Compound; Symmetry; Case; Method; Remark; Result
RuPN; Pmn21; Pm order; PBEsol+DMFT; -; "largest lasting moment of a d shell in the paramagnet 0.000 μB; largest instantaneous moment of a d shell 1.449 μB; mass enhancement of the quasiparticles 1.083"
PbLaPSe; R3m; -; PBEsol+D3(BJ); doubtful: it includes the strain energy of another functional's geometry; formation energy -1.04 eV per atom
Sr4O2TeSe; Amm2; -; DFT-HSE06; -; "onset of strong absorption (10 per μm) 3.712 eV; reflectance at 589 nm 14.18 %; refractive index at 589 nm 2.208; extinction coefficient at 589 nm 0.000; refractive index at 193 nm 1.902; extinction coefficient at 193 nm 1.601"
Ge5S2SeTe2; C2/m; -; DFT-HSE06; -; theoretical band gap 0.46 eV
C10H12Cl2AgN4O2; P-1; at 1.5 GPa; r²SCAN+D3(BJ); -; volume 9.5 Å³ per atom
BaCa3Ni6Cu2; R3m; -; DFT-HSE06; -; formation energy 0.00 eV per atom
Ti3TaC2N2; R-3m; -; N12; -; formation energy -1.22 eV per atom
PtSSe; P3m1; -1% uniaxial strain along [11-20]; rev-vdW-DF2; -; volume 19.3 Å³ per atom